Q: What does GLLB-SC give for Cd3Zn3Se5Te in P3m1 (-0.8% biaxial strain in the (0001) plane)?
A: The directional harmonic mean hole mass ⟨1/m_h*⟩⁻¹ is 0.295 m0.

Q: What does GGA-PBEsol give for Co8NiAg in P3m1 (+1% biaxial strain in the (11-20) plane)?
A: The average volume per atom is 11.2 Å³ per atom.

Q: What does optB88-vdW give for trigonal RuIr₂Si₂ in P-3m1?
A: The theoretical E_gap is 0.00 eV.

Task: estimate the GGA-PBEsol result for AlMo2Mn in F-43m (remark: not the ground state).
Answer: mean density of states in a window of roughly ±0.2 eV centred on E_F 0.819 states/eV per atom, Fermi velocity averaged over the Fermi surface 2.777 10⁵ m/s, spin polarization ratio near the Fermi energy -48.02 % and highest spin magnetic moment among all atomic sites 1.709 μB